amorphous In-Ga-Zn-O (In:Ga:Zn = 4:2:3), H atom (neighbours In at 1.86 Å (which has 5 O), In at 2.12 Å (5 O); nearest O at 2.44 and 2.62 Å) at interstitial H (charge -1; as H on metal; nearest metals In at 1.9 Å, In at 2.1 Å, In at 3.0 Å, Zn at 3.3 Å and Ga at 3.6 Å) by HSE06 on r2SCAN geometries (remark: such values missed their lab check, which had only other elements; a learned potential made the glass; usually not the lowest form at this charge) -> quadrupole coupling C_Q of ²H 0.034 MHz, field-gradient asymmetry η 0.85
amorphous In-Ga-Zn oxide (In:Ga:Zn = 1:1:2), H atom (of a hydroxyl; nearest O at 0.969 and 2.38 Å; its O has Zn at 1.99 Å (which has 4 O), Zn at 2.19 Å (5 O), In at 2.28 Å (6 O)) at interstitial H (charge -1; as a hydroxyl; nearest metals Zn at 2.4 Å, Zn at 2.5 Å, In at 2.7 Å, Zn at 2.8 Å and Zn at 3.3 Å) by r²SCAN (remark: such values missed their lab check, which had only other elements; a learned potential made the glass; metals trap two of the electrons, and in HSE06 such forms are almost never as stable as charge +1; includes a lasting rearrangement of the glass) -> quadrupole coupling C_Q of ²H 0.292 MHz, field-gradient asymmetry η 0.05
melt-quenched amorphous InGaZnO$_{4}$ (quench rate 270 K/ps), H atom (of a hydroxyl; nearest O at 0.972 and 2.10 Å; its O has Zn at 2.04 Å (which has 5 O), In at 2.22 Å (6 O)) at interstitial H (charge +1; as a hydroxyl; nearest metals Zn at 2.5 Å, Ga at 2.6 Å, In at 2.6 Å, Zn at 2.9 Å and In at 3.1 Å) by r²SCAN (remark: such values missed their lab check, which had only other elements; a learned potential made the glass) -> quadrupole coupling C_Q of ²H 0.279 MHz, field-gradient asymmetry η 0.04
amorphous In-Ga-Zn-O (In:Ga:Zn = 2:1:1), H atom (neighbours Zn at 1.76 Å (which has 2 O), In at 1.98 Å (5 O); nearest O at 2.57 and 2.75 Å) at an O vacancy holding one H (charge -1; as H on metal; the missing O was bonded to 2 In and 2 Zn; nearest metals Zn at 1.5 Å, In at 2.1 Å, In at 2.2 Å, Zn at 2.4 Å and In at 3.4 Å) by LAK on r2SCAN geometries (remark: such values missed their lab check, which had only other elements; a learned potential made the glass; it may ionize in a larger cell; metals trap two of the electrons, and in HSE06 such forms are almost never as stable as charge +1) -> quadrupole coupling C_Q of ²H -0.032 MHz, field-gradient asymmetry η 0.83
amorphous Ga-Zn-O with Ga:Zn = 2:1, H atom (neighbours Ga at 1.58 Å (which has 2 O), Zn at 1.69 Å (3 O); nearest O at 2.22 and 2.42 Å) at an O vacancy holding one H (charge -1; as H on metal; the missing O was bonded to 2 Ga and 1 Zn; nearest metals Ga at 1.3 Å, Ga at 2.0 Å, Zn at 2.1 Å, Ga at 3.1 Å and Ga at 3.3 Å) by r²SCAN (remark: such values missed their lab check, which had only other elements; a learned potential made the glass; metals trap two of the electrons, and in HSE06 such forms are almost never as stable as charge +1) -> quadrupole coupling C_Q of ²H 0.091 MHz, field-gradient asymmetry η 0.24
amorphous In-Ga-Zn-O (In:Ga:Zn = 10:1:1), H atom (of a hydroxyl; nearest O at 0.980 and 2.09 Å; its O has Zn at 2.16 Å (which has 4 O), In at 2.31 Å (6 O), In at 2.34 Å (6 O)) at interstitial H (charge -1; as a hydroxyl; nearest metals Zn at 2.5 Å, In at 2.6 Å, In at 2.6 Å, In at 3.0 Å and In at 3.3 Å) by HSE06 on r2SCAN geometries (remark: such values missed their lab check, which had only other elements; a learned potential made the glass; it may ionize in a larger cell; metals trap two of the electrons, and in HSE06 such forms are almost never as stable as charge +1) -> quadrupole coupling C_Q of ²H 0.258 MHz, field-gradient asymmetry η 0.07
amorphous In-Ga-Zn oxide (In:Ga:Zn = 5:1:6), H atom (of a hydroxyl; nearest O at 0.971 and 1.92 Å; its O has Zn at 1.90 Å (which has 4 O), In at 2.34 Å (4 O)) at interstitial H (charge -1; as a hydroxyl; nearest metals Zn at 2.3 Å, Zn at 2.4 Å, In at 2.7 Å, In at 2.7 Å and In at 3.1 Å) by r²SCAN (remark: such values missed their lab check, which had only other elements; a learned potential made the glass; metals trap two of the electrons, and in HSE06 such forms are almost never as stable as charge +1; includes a lasting rearrangement of the glass) -> quadrupole coupling C_Q of ²H 0.274 MHz, field-gradient asymmetry η 0.07
amorphous In-Zn-O with In:Zn = 1:3, H atom (neighbours Zn at 1.64 Å (which has 3 O), Zn at 1.65 Å (3 O); nearest O at 2.65 and 2.74 Å; H at 2.18 Å) at an O vacancy holding two H (charge 0; as two H on metals; the missing O was bonded to 1 In and 3 Zn; nearest metals Zn at 2.1 Å, Zn at 2.1 Å, Zn at 2.3 Å, In at 2.3 Å and Zn at 3.2 Å) by HSE06 on r2SCAN geometries (remark: such values missed their lab check, which had only other elements; a learned potential made the glass) -> quadrupole coupling C_Q of ²H 0.077 MHz, field-gradient asymmetry η 0.36
am-In$_{2}$O$_{3}$, H atom (neighbours In at 1.93 Å (which has 5 O), In at 2.00 Å (5 O), In at 2.41 Å (5 O); nearest O at 2.78 and 2.80 Å) at an O vacancy holding two H (charge +2; as one H on metal and a hydroxyl; the missing O was bonded to 4 In; nearest metals In at 1.9 Å, In at 2.2 Å, In at 2.3 Å, In at 2.5 Å and In at 3.7 Å) by r²SCAN (remark: such values missed their lab check, which had only other elements; a learned potential made the glass) -> quadrupole coupling C_Q of ²H 0.052 MHz, field-gradient asymmetry η 0.20
amorphous Ga-Zn-O with Ga:Zn = 1:1, H atom (of a hydroxyl; nearest O at 0.976 and 2.13 Å; its O has Ga at 1.90 Å (which has 3 O), Ga at 2.02 Å (5 O)) at an O vacancy holding two H (charge +2; as one H on metal and a hydroxyl; the missing O was bonded to 2 Ga and 2 Zn; nearest metals Ga at 1.8 Å, Zn at 2.6 Å, Zn at 2.9 Å, Ga at 3.0 Å and Zn at 3.1 Å) by HSE06 on r2SCAN geometries (remark: such values missed their lab check, which had only other elements; a learned potential made the glass) -> quadrupole coupling C_Q of ²H 0.267 MHz, field-gradient asymmetry η 0.11
amorphous In-Ga oxide (In:Ga = 1:1), H atom (of a hydroxyl; nearest O at 0.980 and 1.90 Å; its O has In at 2.23 Å (which has 5 O), In at 2.27 Å (6 O), In at 2.43 Å (6 O)) at an O vacancy holding two H (charge +2; as one H on metal and a hydroxyl; the missing O was bonded to 2 In and 1 Ga; nearest metals Ga at 1.9 Å, In at 2.3 Å, In at 2.3 Å, Ga at 3.6 Å and In at 3.7 Å) by LAK on r2SCAN geometries (remark: such values missed their lab check, which had only other elements; a learned potential made the glass) -> quadrupole coupling C_Q of ²H 0.250 MHz, field-gradient asymmetry η 0.06
amorphous In-Ga-Zn-O (In:Ga:Zn = 1:3:2), H atom (neighbours Ga at 1.62 Å (which has 3 O), Zn at 2.16 Å (5 O), Zn at 2.18 Å (4 O); nearest O at 2.56 and 2.59 Å) at an O vacancy holding one H (charge +1; as H on metal; the missing O was bonded to 1 Ga and 3 Zn; nearest metals Ga at 1.7 Å, Zn at 2.1 Å, Zn at 2.1 Å, Zn at 2.3 Å and Ga at 3.0 Å) by r²SCAN (remark: such values missed their lab check, which had only other elements; a learned potential made the glass) -> quadrupole coupling C_Q of ²H 0.058 MHz, field-gradient asymmetry η 0.12
am-Ga$_{2}$O$_{3}$, H atom (neighbours Ga at 1.62 Å (which has 4 O), Ga at 1.96 Å (4 O); nearest O at 2.41 and 2.41 Å) at interstitial H (charge -1; as H on metal; nearest metals Ga at 1.6 Å, Ga at 2.0 Å, Ga at 2.7 Å, Ga at 2.8 Å and Ga at 3.2 Å) by r²SCAN (remark: such values missed their lab check, which had only other elements; a learned potential made the glass; usually not the lowest form at this charge) -> quadrupole coupling C_Q of ²H 0.051 MHz, field-gradient asymmetry η 0.57
amorphous In-Ga-Zn-O (In:Ga:Zn = 3:1:2), H atom (of a hydroxyl; nearest O at 0.966 and 2.64 Å; its O has In at 2.17 Å (which has 6 O), In at 2.27 Å (5 O); H at 1.98 Å) at an O vacancy holding two H (charge +2; as one H on metal and a hydroxyl; the missing O was bonded to 2 In and 1 Ga; nearest metals Ga at 1.8 Å, In at 2.2 Å, In at 2.4 Å, Ga at 3.4 Å and Zn at 3.5 Å) by r²SCAN (remark: such values missed their lab check, which had only other elements; a learned potential made the glass) -> quadrupole coupling C_Q of ²H 0.303 MHz, field-gradient asymmetry η 0.03
amorphous In-Zn oxide (In:Zn = 5:1), H atom (of a hydroxyl; nearest O at 1.002 and 1.72 Å; its O has In at 2.10 Å (which has 4 O), In at 2.29 Å (6 O), In at 2.38 Å (6 O)) at interstitial H (charge +1; as a hydroxyl; nearest metals In at 2.5 Å, In at 2.7 Å, In at 2.8 Å, In at 2.8 Å and In at 2.9 Å) by LAK on r2SCAN geometries (remark: such values missed their lab check, which had only other elements; a learned potential made the glass) -> quadrupole coupling C_Q of ²H 0.189 MHz, field-gradient asymmetry η 0.04
amorphous In-Ga-Zn-O (In:Ga:Zn = 1:2:1), H atom (neighbours Ga at 1.58 Å (which has 3 O), In at 2.01 Å (5 O); nearest O at 2.46 and 2.72 Å) at an O vacancy holding two H (charge +2; as one H on metal and a hydroxyl; the missing O was bonded to 1 In, 2 Ga and 1 Zn; nearest metals Ga at 1.7 Å, Ga at 2.2 Å, In at 2.4 Å, Zn at 2.5 Å and Zn at 3.6 Å) by HSE06 on r2SCAN geometries (remark: such values missed their lab check, which had only other elements; a learned potential made the glass) -> quadrupole coupling C_Q of ²H 0.079 MHz, field-gradient asymmetry η 0.31
amorphous In-Ga-Zn-O (In:Ga:Zn = 4:1:1), H atom (of a hydroxyl; nearest O at 0.992 and 1.68 Å; its O has Ga at 1.99 Å (which has 5 O), In at 2.23 Å (6 O)) at interstitial H (charge -1; as a hydroxyl; nearest metals Ga at 2.5 Å, In at 2.6 Å, In at 2.7 Å, Ga at 2.8 Å and In at 3.1 Å) by r²SCAN (remark: such values missed their lab check, which had only other elements; a learned potential made the glass; metals trap two of the electrons, and in HSE06 such forms are almost never as stable as charge +1; includes a lasting rearrangement of the glass) -> quadrupole coupling C_Q of ²H 0.207 MHz, field-gradient asymmetry η 0.04
amorphous Ga-Zn-O with Ga:Zn = 1:5, H atom (of a hydroxyl; nearest O at 1.015 and 1.59 Å; its O has Ga at 1.91 Å (which has 4 O), Zn at 2.02 Å (4 O), Zn at 2.21 Å (4 O)) at interstitial H (charge -1; as a hydroxyl; nearest metals Zn at 2.2 Å, Ga at 2.3 Å, Zn at 2.5 Å, Zn at 2.6 Å and Zn at 2.7 Å) by LAK on r2SCAN geometries (remark: such values missed their lab check, which had only other elements; a learned potential made the glass; metals trap two of the electrons, and in HSE06 such forms are almost never as stable as charge +1; includes a lasting rearrangement of the glass) -> quadrupole coupling C_Q of ²H 0.153 MHz, field-gradient asymmetry η 0.15
amorphous Ga-Zn oxide (Ga:Zn = 5:1), H atom (neighbours Ga at 1.55 Å (which has 4 O), Ga at 1.86 Å (3 O); nearest O at 2.42 and 2.55 Å) at an O vacancy holding one H (charge -1; as H on metal; the missing O was bonded to 3 Ga; nearest metals Ga at 1.6 Å, Ga at 1.8 Å, Ga at 2.1 Å, Ga at 3.4 Å and Ga at 3.4 Å) by HSE06 on r2SCAN geometries (remark: such values missed their lab check, which had only other elements; a learned potential made the glass; metals trap two of the electrons, and in HSE06 such forms are almost never as stable as charge +1) -> quadrupole coupling C_Q of ²H 0.109 MHz, field-gradient asymmetry η 0.03
amorphous In-Ga-Zn-O (In:Ga:Zn = 2:2:1), H atom (of a hydroxyl; nearest O at 0.976 and 2.04 Å; its O has Zn at 2.00 Å (which has 4 O), In at 2.18 Å (6 O)) at interstitial H (charge +1; as a hydroxyl; nearest metals Zn at 2.4 Å, Zn at 2.4 Å, In at 2.7 Å, In at 3.4 Å and Ga at 3.5 Å) by LAK on r2SCAN geometries (remark: such values missed their lab check, which had only other elements; a learned potential made the glass) -> quadrupole coupling C_Q of ²H 0.264 MHz, field-gradient asymmetry η 0.07
amorphous In-Ga oxide (In:Ga = 2:1), H atom (neighbours Ga at 1.54 Å (which has 3 O); nearest O at 2.46 and 2.53 Å) at interstitial H (charge -1; as H on metal; nearest metals Ga at 1.5 Å, Ga at 2.6 Å, Ga at 2.9 Å, In at 2.9 Å and In at 3.3 Å) by r²SCAN (remark: such values missed their lab check, which had only other elements; a learned potential made the glass; usually not the lowest form at this charge; includes a lasting rearrangement of the glass) -> quadrupole coupling C_Q of ²H 0.080 MHz, field-gradient asymmetry η 0.04
amorphous In-Zn oxide (In:Zn = 1:2), H atom (neighbours Zn at 1.69 Å (which has 4 O), Zn at 1.82 Å (3 O), In at 2.13 Å (4 O); nearest O at 2.53 and 2.58 Å) at interstitial H (charge -1; as H on metal; nearest metals Zn at 1.7 Å, Zn at 1.8 Å, In at 2.1 Å, Zn at 3.1 Å and Zn at 3.7 Å) by LAK on r2SCAN geometries (remark: such values missed their lab check, which had only other elements; a learned potential made the glass; usually not the lowest form at this charge) -> quadrupole coupling C_Q of ²H 0.054 MHz, field-gradient asymmetry η 0.62